Task: estimate the rVV10 result for a neutral Pt vacancy (next to 2 S, 2 Se and 2 Te) in Pt5S4Se3Te3 (P1) (30-atom cell) (remark: doubtful: the cell, or its vacuum, may be too small for this result).
Answer: electronic DOS in a window of about ±0.4 eV centered on the Fermi energy 0.300 states/eV per atom

Q: What does DFT-LDA give for Pb substituting for In in Zr2InN (P63/mmc) (1 in 8)?
A: The electronic DOS in a window of about ±0.4 eV centered on the Fermi energy is 0.413 states/eV per atom.

Q: What does mBEEF give for a neutral N interstitial in BaSr (P63/mmc) (36-atom cell)?
A: The electronic DOS in a window of about ±0.4 eV centered on the Fermi energy is 1.342 states/eV per atom.

Q: What does DFT (PBEsol) give for a substitutional As impurity at the S site (As(S)) (site 1 of 6) in LaYb₃S₆ (P2₁/m, monoclinic) (site fraction 1/24)?
A: The electronic DOS in a window of about ±0.4 eV centered on the Fermi energy is 4.138 states/eV per atom.

Q: What does HSEsol give for a substitutional Mo impurity at the Ta site (Mo(Ta)) (site 2 of 2) in Ta₃Ti₂VC₆ (P1̄, triclinic) (site fraction 1/6)?
A: The electronic DOS in a window of about ±0.4 eV centered on the Fermi energy is 0.264 states/eV per atom.

Task: estimate the r²SCAN+SOC result for a substitutional In impurity at the Ag site (In(Ag)) in Ta₈Ag (I4/mmm, tetragonal) (site fraction 1/5).
Answer: electronic DOS in a window of about ±0.4 eV centered on the Fermi energy 0.890 states/eV per atom

Task: estimate the HSE06 hybrid DFT result for Si substituting for Bi in Ag4BiSb (F-43m) (1 in 4).
Answer: electronic DOS in a window of about ±0.4 eV centered on the Fermi energy 0.359 states/eV per atom

Task: estimate the HSE06 hybrid DFT result for RuCu4Ni4 (I4/mmm).
Answer: electronic DOS in a window of about ±0.4 eV centered on the Fermi energy 0.311 states/eV per atom, spin polarization ratio near the Fermi energy -27.28 %, maximum spin magnetic moment on a single atom 1.735 μB and ΔH_mix relative to RuNi₈ (I4/mmm) and RuCu₈ (I4/mmm) 14.53 meV atom⁻¹

Task: estimate the HSEsol result for Sn₂SeSTe₂ (Pm, monoclinic).
Answer: electronic DOS in a window of about ±0.4 eV centered on the Fermi energy 0.174 states/eV per atom

Q: What does r²SCAN+rVV10 give for a substitutional Pt impurity at the Ir site (Pt(Ir)) in CaIrO₃ (P6₃22, hexagonal) (site fraction 1/6)?
A: The electronic DOS in a window of about ±0.4 eV centered on the Fermi energy is 0.318 states/eV per atom.

Task: estimate the r2SCAN meta-GGA result for N substituting for S in Sc5Sb3S (P-31m) (1 in 6).
Answer: electronic DOS in a window of about ±0.4 eV centered on the Fermi energy 0.690 states/eV per atom

Task: estimate the DFT (PBEsol) result for a substitutional Mo impurity at the Ta site (Mo(Ta)) in cubic Laves phase TaCr₂ (Mo doping level: 12.5%).
Answer: electronic DOS in a window of about ±0.4 eV centered on the Fermi energy 1.116 states/eV per atom

Task: estimate the r2SCAN meta-GGA result for Ag4Al7 (P1).
Answer: electronic DOS in a window of about ±0.4 eV centered on the Fermi energy 0.293 states/eV per atom

Q: What does DFT (PBEsol) give for Co substituting for Fe (site 1 of 2) in YbFe2 (P63/mmc) (4.17% Co) (remark: doubtful)?
A: The electronic DOS in a window of about ±0.4 eV centered on the Fermi energy is 3.520 states/eV per atom and the total spin moment ms of the cell is 34.96 μB.

Q: What does vdW-DF2 give for a substitutional In impurity at the Ti site (In(Ti)) in Ti₂Pd₃ (C2/m, monoclinic) (site fraction 1/12)?
A: The electronic DOS in a window of about ±0.4 eV centered on the Fermi energy is 0.862 states/eV per atom.

Task: estimate the DFT (PBEsol) result for ScNbPd₁₄ (P4/mmm, tetragonal).
Answer: electronic DOS in a window of about ±0.4 eV centered on the Fermi energy 1.018 states/eV per atom

Task: estimate the r2SCAN meta-GGA result for a substitutional Ti impurity at the Zr site (Ti(Zr)) (site 3 of 3) in Hf₃Zr₅N₈ (R3̄m, rhombohedral) (site fraction 1/10).
Answer: electronic DOS in a window of about ±0.4 eV centered on the Fermi energy 0.316 states/eV per atom

Q: What does vdW-DF2 give for a neutral Ba monovacancy (V(Ba)) in Ba₂LaCo₂TaO₈ (P4/mmm, tetragonal) (28-atom host supercell)?
A: The electronic DOS in a window of about ±0.4 eV centered on the Fermi energy is 0.454 states/eV per atom, the spin polarization ratio near the Fermi energy is -57.58 %, the total spin moment ms of the cell is 10.09 μB and the maximum spin magnetic moment on a single atom is 2.177 μB.

Q: What does BEEF-vdW give for a sheet of W2N3?
A: The electronic DOS in a window of about ±0.4 eV centered on the Fermi energy is 0.390 states/eV per atom.

Task: estimate the r2SCAN meta-GGA result for a neutral Al monovacancy (V(Al)) (next to 6 Al, 3 Ta and 3 W) in Ta₂WAlC₂ (P3m1, trigonal) (48-atom host supercell).
Answer: electronic DOS in a window of about ±0.4 eV centered on the Fermi energy 0.314 states/eV per atom

Q: What does r2SCAN meta-GGA give for La₈FeGa₂ (P1̄, triclinic)?
A: The electronic DOS in a window of about ±0.4 eV centered on the Fermi energy is 0.907 states/eV per atom.

Q: What does HSE06 hybrid DFT give for InGa₃ (P4mm, tetragonal)?
A: The electronic DOS in a window of about ±0.4 eV centered on the Fermi energy is 0.350 states/eV per atom.

Task: estimate the r²SCAN-L result for Cu₃NiO₄ (Fmmm, orthorhombic).
Answer: electronic DOS in a window of about ±0.4 eV centered on the Fermi energy 0.385 states/eV per atom, spin polarization ratio near the Fermi energy 2.05 % and maximum spin magnetic moment on a single atom 0.540 μB

Task: estimate the HSE06 hybrid DFT result for a neutral Ti vacancy in Ti2V2W3 (R-3m) (28-atom cell).
Answer: electronic DOS in a window of about ±0.4 eV centered on the Fermi energy 0.888 states/eV per atom